DFT results

bare Rh(111) surface, surface Rh atom (bonded to 9 Rh, and to W of the adsorbate; 0.2 Å above the adsorbate-free surface's top heavy atom) beside intact adsorbed WCl6, at a coverage of 1.01/nm²
functional: PBEsol ΔSCF on r²SCAN+rVV10 geometries
remark: its lab check passed, but had no case like this; at best metastable, as a reacted form is lower
EB(Rh 3d5/2) (EF = 0, calibrated to one experimental line): 306.86 eV
ΔBE(Rh 3d5/2) vs. the substrate peak: -0.36 eV